Zr2N2Te (space group I4/mmm)
functional: r2SCAN+rVV10
K0: 107 GPa

Pd2PtB (space group C2221)
functional: r²SCAN
K0: 202 GPa

MnGaGe (space group P4/nmm)
functional: r²SCAN
K0: 76 GPa

KCaNi4P4 (space group P4/mmm)
functional: r²SCAN
K0: 61 GPa